According to OFR2, CaMnF6 in Fm-3m has a net magnetic moment of 0.38 μB/atom.

According to MACE-MPA-0 (machine-learned potential), Fe2GeMn2Sc4Si3 in Pm (-3% biaxial strain in the (010) plane) (remark: doubtful: it relaxed to a cell whose proportions differ from the given one's by over 8%) has an energy relative to the unstrained cell of 10.81 meV/atom and a mean in-plane stress, positive in tension of -4.109 GPa.

According to PBEsol, PdCuZn4 in C2/m has a density of states within about 0.2 eV of the Fermi level of 0.278 states/eV per atom.

According to r2SCAN, Ag2BiTlSe4 in C2/m has a formation energy of -0.27 eV/atom.

At the r2SCAN level, Pb3VN3 in Cmcm shows a density of 8.895 g/cm³, a mean distance to the nearest neighbour of 2.099 Å, a lattice constant a of 8.674 Å, a lattice constant b of 11.41 Å, a lattice constant c of 5.391 Å and a mean distance from the Pb site to its 5 nearest neighbours of 2.797 Å.

At the PBEsol level, InLa4Zn2 in R-3m shows a density of states within about 0.2 eV of the Fermi level of 1.057 states/eV per atom, a shear modulus (Hill average) of 7.12 GPa, a Young's modulus (Hill average) of 20.20 GPa, an elastic constant C11 of 54.12 GPa, an elastic constant C12 of 51.19 GPa and an elastic constant C13 of 17.28 GPa.

At the r2SCAN level, In3S4 in Cmmm (-3% uniaxial strain along [010]) (remark: doubtful) shows an energy relative to the unstrained cell of 7.076 meV/atom.

According to r2SCAN, Co2Ti5 in C2/c (at 5 GPa) (remark: doubtful: the cell's symmetry or starting geometry may have kept it from a lower structure) has a volume of 14.6 Å³/atom.

At the HSE06 level, Ge4Se4SnTe in R3m shows a calculated band gap of 0.43 eV.

According to PBEsol, AlFe3U2 in P6_3/mmc (remark: doubtful; without LO-TO splitting) has a highest zone-center phonon frequency of 420 cm-1.

According to PBEsol, BaNiO6SbSr in F-43m (-2% biaxial strain in the (001) plane) has a density of states within about 0.2 eV of the Fermi level of 0.174 states/eV per atom, an energy relative to the unstrained cell of 10.28 meV/atom and a mean in-plane stress, positive in tension of -6.702 GPa.

According to MACE-MPA-0 (machine-learned potential), Co7Pb in I4/mmm has a shear modulus (Hill average) of 63.78 GPa, a Young's modulus (Hill average) of 170.2 GPa, an elastic constant C11 of 253.9 GPa, an elastic constant C12 of 122.8 GPa, an elastic constant C13 of 149.0 GPa and an elastic constant C33 of 199.4 GPa.

At the optB88-vdW level, AlFeLa2O6 in C2/m (+1% biaxial strain in the (001) plane) shows a net magnetic moment of 0.50 μB/atom.

At the HSE06 level, Au2CoNb in P4/mmm (on the lattice of NbIr2Co) shows a net magnetic moment of 0.57 μB/atom.

At the PBEsol level, CdTi2 in P6_3/mmc shows an elastic constant C13 of 39.55 GPa, an elastic constant C33 of 167.9 GPa, an elastic constant C44 of 37.24 GPa, a largest spin moment on one atom of 0.745 μB, a Poisson's ratio (Hill average) of 0.313 and a longitudinal speed of sound in a polycrystal of 4.888 km/s.

According to LDA, Fe3Pd in Cmmm has a density of states within about 0.2 eV of the Fermi level of 0.926 states/eV per atom, a mean Fermi velocity of 3.198 10⁵ m/s, a spin polarisation near the Fermi level of -22.40 % and a largest spin moment on one atom of 2.639 μB.

According to PBEsol, InBiS2 in C2/m has a lattice constant a of 16.93 Å, a lattice constant b of 3.727 Å, a lattice constant c of 6.447 Å, a density of 6.383 g/cm³, a mean distance to the nearest neighbour of 2.624 Å and a β of the conventional cell of 97.18 °.

At the r2SCAN+D3(BJ) level, C5H4N2O3S2 in P-1 (-3.6% biaxial strain in the (001) plane, other dimensions held) shows a calculated smallest direct gap of 2.437 eV.

At the r2SCAN level, CrNbO6Sr2 in C2/m (spins alternating (110) planes) shows a largest spin moment on one atom of 2.709 μB.

According to PBEsol, Cd5PbSe4Te2 in P3m1 has a mean electron effective mass of 0.15 m_e.

At the r2SCAN+rVV10 level, NbSn3S2Se6 in P2/m (-1% uniaxial strain along [001]) shows a longest distance from S to its first shell of neighbours of 2.605 Å and a mean transverse strain of 0.319 %.

According to PBEsol, LaOSn in P4/nmm has a formation energy of -2.25 eV/atom.

According to WC, aluminum telluride in Imm2 has a calculated smallest direct gap of 1.010 eV. Experiment gives Al2Te3 (hexagonal, P63mc) a band gap of 2.2 eV.

At the r2SCAN level, MgPbSn2Te4 in Cmmm shows a calculated band gap of 0.00 eV.